| formula | space group | system | method | remark | mean outward NN displacement Δr around the defect [Å] | maximum atomic displacement in the host lattice [Å] |
|---|---|---|---|---|---|---|
| Cr3Si-type Nb3Pt | - | point defect V_{Pt}^{0}, supercell of 32 atoms | DFT (r2SCAN) | - | -0.043 | 0.054 |
| CuAu-ordered AlGaN2 | - | point defect V_{N}^{0}, supercell of 32 atoms | DFT (PBEsol) | - | -0.044 | 0.101 |
| orthorhombic CsKBrI | Pmm2 | point defect V_{K}^{0}, biaxially strained by +1% in the (100) plane (ordered-cell indices), supercell of 32 atoms | DFT (PBEsol) | - | 0.261 | 0.849 |
| triclinic SiO2 | P-1 | point defect V_{Si}^{0} (site 1 of 2), supercell of 36 atoms | DFT (PBEsol) | - | -0.091 | 0.541 |
| monoclinic InAl2Sb3 | Cm | point defect Al_{In}^{0}, supercell of 30 atoms | DFT (r2SCAN) | - | -0.123 | 0.124 |
| monoclinic InGaP2 | Pm | point defect V_{In}^{0} (site 2 of 3), supercell of 24 atoms | DFT (PBEsol) | - | -0.243 | 0.387 |
| cubic HfTi3N4 | Pm-3m | point defect V_{Ti}^{0}, supercell of 32 atoms | DFT (r2SCAN) | - | 0.080 | 0.093 |
| trigonal Sn2S3Se | P3m1 | point defect V_{S}^{0} (site 1 of 3), supercell of 24 atoms | PBE+D3(BJ) | - | 0.021 | 0.671 |
| orthorhombic WMo3Se8 | Pmm2 | point defect Mo_{Se}^{0} (site 1 of 4), supercell of 24 atoms | rev-vdW-DF2 | - | -0.064 | 0.071 |
| TaZrCu | I4mm | neutral Ta-on-Zr antisite, 27-atom cell | DFT (PBEsol) | - | -0.031 | 0.079 |
| orthorhombic In2Ga4P3Sb3 | Pmm2 | point defect In_{Ga}^{0} (next to 4 P), supercell of 24 atoms | DFT (r2SCAN) | - | 0.122 | 0.133 |
| AgCrTe2 | R3m | neutral Te-on-Cr antisite, 28-atom cell | DFT (PBE) | - | 0.190 | 0.368 |
| rhombohedral Ge3Si | R3m | point defect Si_{Ge}^{0} (next to 3 Ge and 1 Si), supercell of 28 atoms | DFT (PBEsol) | - | -0.040 | 0.041 |
| monoclinic Al6PAs5 | Pm | point defect V_{Al}^{0} (site 2 of 6), supercell of 24 atoms | DFT (r2SCAN) | - | 0.023 | 0.244 |
| hexagonal LiMgPt4 | P-6 | point defect Mg_{Pt}^{0} (next to 2 Li, 2 Mg and 8 Pt), supercell of 36 atoms | DFT (PBEsol) | - | 0.018 | 0.088 |
| TaWS4 | P-6m2 | neutral W vacancy, 24-atom cell | PBE+D3(BJ) | - | 0.036 | 0.084 |
| rhombohedral Ga3AlPAs3 | R3m | point defect V_{P}^{0}, supercell of 32 atoms | DFT (PBEsol) | - | -0.115 | 0.548 |
| trigonal Zn2STe | P3m1 | point defect V_{Zn}^{0} (next to 3 S and 1 Te), supercell of 36 atoms | DFT (PBEsol) | - | -0.011 | 0.315 |
| monoclinic ScGaAl2N4 | Pm | point defect V_{N}^{0} (next to 3 Al and 1 Ga), supercell of 32 atoms | DFT (PBEsol) | - | 0.030 | 0.200 |
| Os4Cd3Si3 | C2/m | neutral Cd-on-Os antisite (next to 5 Cd, 4 Os and 4 Si), 30-atom cell | DFT (r2SCAN) | - | 0.064 | 0.196 |
| 4H-SiC | P6_3mc | point defect V_{C}^{0} (site 1 of 2), supercell of 32 atoms | DFT (PBE) | - | 0.035 | 0.060 |
| shandite Co3Sn2S2 | - | point defect V_{S}^{0}, supercell of 28 atoms | DFT (PBEsol) | - | -0.029 | 0.135 |
| cubic Mg3Sb2P4 | P-43m | point defect V_{Sb}^{0} (site 1 of 2), supercell of 36 atoms | DFT (r2SCAN) | - | 0.012 | 0.159 |
| orthorhombic NbTi3Si4 | Pmmm | point defect V_{Ti}^{0} (next to 8 Si and 4 Ti), supercell of 32 atoms | DFT (r2SCAN) | - | -0.042 | 0.106 |
| 4H-Ag | P6_3/mmc | point defect V_{Ag}^{0} (site 1 of 2), supercell of 36 atoms | DFT (PBEsol) | - | -0.026 | 0.034 |
| orthorhombic WMo3N2 | Pmm2 | point defect V_{W}^{0} (site 1 of 2), supercell of 24 atoms | DFT-LDA | - | -0.010 | 0.110 |
| 6H-ZnS | P63mc | neutral S vacancy (site 2 of 3), 36-atom cell | DFT (PBE) | - | -0.155 | 0.775 |
| tetragonal WMoCuAl5 | P4/mmm | point defect Mo_{Cu}^{0}, supercell of 32 atoms | DFT (PBE) | - | 0.025 | 0.053 |
| Ta6CN2 | P312 | neutral C-on-N antisite (site 1 of 2), 27-atom cell | DFT-LDA | - | 0.005 | 0.015 |
| monoclinic Pt3S2Se4 | C2/m | point defect V_{Pt}^{0} (next to 1 S and 5 Se), supercell of 27 atoms | r2SCAN+rVV10 | doubtful: the cell, or its vacuum, may be too small for this result | 0.118 | 0.549 |
| orthorhombic NaMgVO4 | Cmcm | point defect Vac_{V}^{0}, supercell of 28 atoms | DFT (PBEsol) | doubtful: the cell, or its vacuum, may be too small for this result | 0.057 | 0.663 |
| orthorhombic ZrTiH2 | Pmmm | point defect V_{Zr}^{0}, supercell of 32 atoms | DFT (PBE) | - | -0.188 | 0.287 |